Rb<sub>2</sub>KNaCu<sub>2</sub>As<sub>2</sub> [No. 6]
functional: PBEsol
hole mass (harmonic mean over directions): 1.587 m_e
shear modulus (Hill average): 8.51 GPa
Young's modulus (Hill average): 22.43 GPa
highest zone-centre vibration of the computed cell: 284.7 cm⁻¹
energy of mixing from RbKCuAs and RbNaCuAs in the Ama2 structure: -3.551 meV/atom
Poisson's ratio (Hill average): 0.318

Zr<sub>3</sub>MoRh<sub>2</sub> [No. 123]
functional: rVV10
density of states within about 0.4 eV of the Fermi level: 0.713 states/eV per atom

Mg<sub>2</sub>HfO<sub>4</sub> [No. 12], (100)-oriented surface, 21.1 Å film
functional: HSE06
calculated band gap: 5.56 eV

SiO<sub>2</sub> [No. 2], Pt atom occupying a Si lattice site (site 1 of 2), 1 in 12
functional: r²SCAN
mean distance from the doped site to its 4 nearest neighbours: 1.927 Å
change in volume per atom: 5.754 %

MnS<sub>2</sub> [No. 186], 2D sheet, 1 layer
functional: MS1
remark: doubtful: it includes the strain energy of another functional's geometry
formation energy: -0.70 eV/atom

CaRuPtSi<sub>2</sub> [No. 119], neutral native Ca interstitial, 25-atom cell, from the pure elements
functional: optB86b-vdW
remark: doubtful: it includes the strain energy of another functional's geometry
formation energy: 4.87 eV

CuAgZnSiS4 [I-4]
functional: r²SCAN
volume: 19.3 Å³/atom

YSc<sub>2</sub>S<sub>3</sub> [No. 164], (10-10)-oriented surface, 6.4 Å film
functional: r²SCAN
work function: 3.77 eV

TaNb<sub>2</sub>Mo<sub>3</sub> [No. 123], (101)-oriented surface, 6.1 Å film
functional: SevenNet-0 (machine-learned potential)
surface energy: 2.88 J/m2

Y<sub>4</sub>Bi<sub>3</sub> [No. 220], Cd atom occupying a Bi lattice site, 1 in 12
functional: PET-MAD-S 1.6 (machine-learned potential)
substitution energy: 1.49 eV

Sc<sub>2</sub>AuGa<sub>3</sub> [No. 156], (11-20)-oriented surface, 10.8 Å film
functional: r²SCAN+SOC
density of states within about 0.2 eV of the Fermi level: 0.507 states/eV per atom

Ca3TlN [Pm-3m], neutral Ca interstitial, 40-atom cell, from the pure elements
functional: LDA
remark: doubtful: it includes the strain energy of another functional's geometry
formation energy: 1.57 eV

IrGe<sub>2</sub> [No. 12], neutral Ge monovacancy (4-fold site), 36-atom cell
functional: r²SCAN
mean outward shift of the defect site's first shell of neighbours: 0.141 Å
largest shift of a host atom: 0.251 Å

CsTl<sub>4</sub>I<sub>5</sub> [No. 71]
functional: GAM
remark: doubtful: it includes the strain energy of another functional's geometry
formation energy: -0.99 eV/atom

perovskite YGaO3 [Pnma], (100) surface, 5.5 Å film
functional: r²SCAN+D3(BJ)-ATM
ionization energy: 6.01 eV

hexagonal WSi2 [P6222], Na substituting for W, 1 in 9
functional: r²SCAN
lattice constant a: 4.643 Å
lattice constant c: 6.563 Å
mean distance from the doped site to its 10 nearest neighbours: 2.664 Å
change in volume per atom: 1.979 %